PBEsol on HSE06 bands + SOC run on zinc-blende CdSe, +1.5% biaxial strain parallel to (111) finished: orientation-averaged electron mobility at 300 K = 733.4 cm2/V·s, average electron mobility in the strained plane at 300 K = 734.3 cm2/V·s, electron mobility μe normal to the strain plane at 300 K = 731.5 cm2/V·s, orientation-averaged mobility of holes at 300 K = 54.72 cm2/V·s, average hole mobility in the strained plane at 300 K = 34.65 cm2/V·s, hole mobility perpendicular to the strained plane at 300 K = 94.88 cm2/V·s [expt.: unstrained CdSe (zincblende, F-43m): hole mobility = 10 cm²/(V s) (intrinsic); unstrained CdSe (β, F-43m): electron mobility = 500 cm²/(V s) (single crystal, 300 K, largest measured, nearly pure)]
SevenNet-0 (machine-learned potential) run on NbGa (Cmcm), -0.5% biaxial strain in the (010) plane finished: lowest optical phonon frequency at Γ (imaginary shown as negative) = 54.22 cm^-1
optB88-vdW run on Au5 Y1 (P4/mmm, #123) finished: calculated Eg = 0.00 eV
HSE06 run on Rb2Sc2F4Br3Cl (I4mm) finished: calculated Eg = 5.19 eV